First-principles data

When the (11-21) surface plane of hexagonal NdMgGa (#189) is calculated with the study of adsorption in HSE06 (starting from r2SCAN's structures), the E_ads(Cl) from HSE06 is -2.796 eV. We ran the study of adsorption in HSE06 (starting from r2SCAN's structures) on the (10-1) surface of Ti3Nb2Mo (P21/m) and found that its E_ads(Cl) from HSE06 is -2.724 eV. When the (11-20) surface plane of trigonal Cu4ZnAl5 (#164) is calculated with the study of adsorption in HSE06 (starting from r2SCAN's structures), the E_ads(Cl) from HSE06 is -1.29 eV. We ran the study of adsorption in HSE06 (starting from r2SCAN's structures) on the (01-12) surface plane of trigonal ScTi2N3 (#164) and found that its E_ads(Cl) from HSE06 is -1.797 eV. When the (001) surface plane of orthorhombic NdMg5Ni (#63) is calculated with the study of adsorption in HSE06 (starting from r2SCAN's structures), the E_ads(Cl) from HSE06 is -2.34 eV, the HSE06 adsorption energy of OH is -1.81 eV and the difference in adsorption energy (Cl minus OH) at the HSE06 level is -0.535 eV. When the (01-18) surface plane of rhombohedral Ti2Nb2C3N (#166) is calculated with the study of adsorption in HSE06 (starting from r2SCAN's structures), the E_ads(Cl) from HSE06 is -1.116 eV. When the (11-20) surface plane of hexagonal Ti2IrGa3 (#194) is calculated with the study of adsorption in HSE06 (starting from r2SCAN's structures), the E_ads(Cl) from HSE06 is -2.214 eV. When the (0001) surface plane of hexagonal Mg7Ga (#187) is calculated with the study of adsorption in HSE06 (starting from r2SCAN's structures), the E_ads(Cl) from HSE06 is -1.886 eV.